4H-metallic silver, +1.5% uniaxial strain along [1-100] / MACE-MPA-0 (machine-learned potential) / lowest optical phonon at the zone centre (negative if imaginary): 44.95 cm⁻¹
monoclinic Ge2SiN4 (#9), -1% uniaxial strain along [010] / r2SCAN meta-GGA / lowest optical phonon at the zone centre (negative if imaginary): 172.2 cm⁻¹ / mean electronic relative permittivity: 4.947 / long-wavelength refractive index (mean over directions): 2.224
orthorhombic ordered Sn0.375Si0.625 (#38) / DFT-LDA / lowest optical phonon at the zone centre (negative if imaginary): 27.96 cm⁻¹
Ga2AlAs3 (Imm2), +1.5% biaxial strain in the (001) plane / PET-OMat-S (machine-learned potential) / lowest optical phonon at the zone centre (negative if imaginary): 77.46 cm⁻¹
monoclinic MgCd3Zn4O8 (#6) / MACE-MPA-0 (machine-learned potential) / lowest optical phonon at the zone centre (negative if imaginary): 43.11 cm⁻¹
tetragonal SnSi2Ge3 (#119) / DFT-LDA / lowest optical phonon at the zone centre (negative if imaginary): 59.74 cm⁻¹
zirconium disulphide, free-standing 2D crystal / r2SCAN meta-GGA / lowest optical phonon at the zone centre (negative if imaginary): 156.7 cm⁻¹
GeSi3O8 (Cmmm), +3% biaxial strain in the (010) plane / DFT (PBE) / lowest optical phonon at the zone centre (negative if imaginary): 220.3 cm⁻¹